Q: What does GGA-PBEsol give for ordered Mg0.4Hg0.6Te (space group Imm2, No. 44) (+0.75% shear strain between [100] and [010])?
A: The hole effective mass mh* harmonically averaged over directions is 0.103 mₑ, the strain energy is 0.046 meV atom⁻¹ and the shear stress component is 0.057 GPa.

Task: estimate the MACE-MPA-0 (machine-learned potential) result for La2ScAlO6 (space group I4/m, No. 87).
Answer: formation energy from the elements -3.5 eV/atom